FeB-type titanium monosilicide, (101) surface orientation, in-plane transport direction orthogonal to [010], no grain boundaries, purely diffuse surface scattering | r²SCAN + a Boltzmann size-effect model (remark: not checked against measurements; its bulk resistivity comes from a calculation that missed its lab check) | electrical resistivity as a 5 nm thin film at 295 K 51.8 micro-ohm cm | electrical resistivity as a 10 nm thin film at 295 K 37.3 micro-ohm cm | electrical resistivity as a 20 nm thin film at 295 K 29.0 micro-ohm cm
Pd5ZnP (P4/mmm), (001) top surface, current along [100], single crystal with fully diffuse surfaces | r²SCAN + a Boltzmann size-effect model (remark: not checked against measurements; its bulk resistivity comes from a calculation that missed its lab check) | electrical resistivity as a 5 nm thin film at 295 K 25.7 micro-ohm cm | electrical resistivity as a 10 nm thin film at 295 K 19.7 micro-ohm cm | electrical resistivity as a 20 nm thin film at 295 K 16.3 micro-ohm cm
orthorhombic Ni<sub>3</sub>Sb, (011) top surface, in-plane current perpendicular to [100], single crystal, fully diffuse surfaces, setting with a < b | r²SCAN + a Boltzmann size-effect model (remark: not checked against measurements; its bulk resistivity comes from a calculation that missed its lab check) | electrical resistivity as a 5 nm thin film at 295 K 22.4 micro-ohm cm | electrical resistivity as a 10 nm thin film at 295 K 18.0 micro-ohm cm | electrical resistivity as a 20 nm thin film at 295 K 15.7 micro-ohm cm
LuPd<sub>2</sub>Si<sub>2</sub> (I4/mmm), (111) surface orientation, in-plane transport direction orthogonal to [1-10], no grain boundaries, purely diffuse surface scattering | r²SCAN + a Boltzmann size-effect model (remark: not checked against measurements; its bulk resistivity comes from a calculation that missed its lab check) | electrical resistivity as a 5 nm thin film at 295 K 16.2 micro-ohm cm | electrical resistivity as a 10 nm thin film at 295 K 13.3 micro-ohm cm | electrical resistivity as a 20 nm thin film at 295 K 11.8 micro-ohm cm
HfRh3 (Pm-3m), (111) top surface, current in that plane and perpendicular to [10-1], single crystal with fully diffuse surfaces | r²SCAN + a Boltzmann size-effect model (remark: not checked against measurements; its bulk resistivity comes from a calculation that missed its lab check) | electrical resistivity as a 5 nm thin film at 295 K 19.6 micro-ohm cm | electrical resistivity as a 10 nm thin film at 295 K 15.4 micro-ohm cm | electrical resistivity as a 20 nm thin film at 295 K 13.2 micro-ohm cm
θ-tantalum nitride, (10-11) surface orientation, in-plane transport direction orthogonal to [-12-10], no grain boundaries, purely diffuse surface scattering | r²SCAN + a Boltzmann size-effect model (remark: not checked against measurements; its bulk resistivity comes from a calculation that missed its lab check) | electrical resistivity as a 5 nm thin film at 295 K 300 micro-ohm cm | electrical resistivity as a 10 nm thin film at 295 K 188 micro-ohm cm | electrical resistivity as a 20 nm thin film at 295 K 123 micro-ohm cm
AuAl (P2<sub>1</sub>/m), (110)-oriented single crystal, current direction [001], completely diffuse boundary scattering at the surfaces | r²SCAN + a Boltzmann size-effect model (remark: not checked against measurements; its bulk resistivity comes from a calculation that missed its lab check) | electrical resistivity as a 5 nm thin film at 295 K 14.7 micro-ohm cm | electrical resistivity as a 10 nm thin film at 295 K 11.4 micro-ohm cm | electrical resistivity as a 20 nm thin film at 295 K 9.66 micro-ohm cm
epsilon1-Cu3Ge (Pmmn), (001) top surface, current along [100], single crystal with fully diffuse surfaces, with the a axis shorter than b | r²SCAN + a Boltzmann size-effect model (remark: not checked against measurements; its bulk resistivity comes from a calculation that missed its lab check) | electrical resistivity as a 5 nm thin film at 295 K 12.4 micro-ohm cm | electrical resistivity as a 10 nm thin film at 295 K 9.41 micro-ohm cm | electrical resistivity as a 20 nm thin film at 295 K 7.74 micro-ohm cm